Simulation summary

| Crystal | Case | Method | Remark | Nuclear quadrupole coupling constant C_Q of ¹⁷O [MHz] |
|---|---|---|---|---|
| InGaZnO$_4$ in the amorphous phase | O atom (bonded to 2 In, 1 Ga and 1 Zn; 2.86 Å from the defect) at an O vacancy holding one H (charge -1; as H on metal; the missing O was bonded to 2 Ga and 1 Zn; nearest metals Ga at 1.9 Å, Zn at 2.1 Å, Ga at 2.7 Å, Ga at 3.1 Å and Zn at 3.4 Å) | HSE06 on r2SCAN geometries | such values missed their lab check; a learned potential made the glass; it may ionize in a larger cell; metals trap two of the electrons, and in HSE06 such forms are almost never as stable as charge +1 | 2.49 |